{"formula": "AgAuBr₆Li₈", "sg": "Immm, No. 71", "xc": "PET-OMAD-S (machine-learned potential)", "K0 [GPa]": 27}
{"formula": "BeCuGaS3", "sg": "Cc", "xc": "MACE-MPA-0+D3(BJ) (machine-learned potential)", "K0 [GPa]": 85}
{"formula": "AlLa₄SbSe₂", "sg": "P2/m, No. 10", "xc": "DFT (r2SCAN)", "K0 [GPa]": 57}
{"formula": "AuNiPd₄Sn₂", "sg": "Pmmm, No. 47", "xc": "SevenNet-0 (machine-learned potential)", "K0 [GPa]": 140}
{"formula": "AsAuCs₂", "sg": "Cmcm, No. 63", "xc": "DFT-PBEsol", "K0 [GPa]": 18}
{"formula": "CoFeNi₂", "sg": "I4/mmm, No. 139", "xc": "PET-OMat-S (machine-learned potential)", "K0 [GPa]": 192}
{"formula": "AlN₂Ti₃ MAX phase", "xc": "DFT (r2SCAN)", "K0 [GPa]": 193}
{"formula": "O₄SrV₂", "sg": "Cmcm, No. 63", "xc": "DFT-PBEsol", "K0 [GPa]": 122}
{"formula": "Ac₂ClNO", "sg": "P3m1, No. 156", "xc": "DFT (r2SCAN)", "K0 [GPa]": 64}
{"formula": "BeCdSiO4", "sg": "I-4", "case": "on the lattice of BeCdGeO4", "xc": "DFT (r2SCAN)", "K0 [GPa]": 95}
{"formula": "ZrSiS4", "sg": "I41/amd", "xc": "hybrid DFT (HSE06)", "K0 [GPa]": 88}
{"formula": "AlBiCo₂Ta₂", "sg": "I4̄2d, No. 122", "xc": "SevenNet-0 (machine-learned potential)", "K0 [GPa]": 146}
{"formula": "GeMn₁₆Pb", "sg": "C2/m, No. 12", "xc": "PET-OMat-S (machine-learned potential)", "K0 [GPa]": 175}
{"formula": "Ag₂Al₈Ni₂RuW₃", "sg": "Fmmm, No. 69", "xc": "hybrid DFT (HSE06)", "K0 [GPa]": 161}
{"formula": "Ag₂CuPS₄", "sg": "I4̄2m, No. 121", "xc": "MACE-MPA-0 (machine-learned potential)", "K0 [GPa]": 56}
{"formula": "Heusler TiFe2Sn", "sg": "Fm-3m", "xc": "DFT (r2SCAN)", "K0 [GPa]": 205}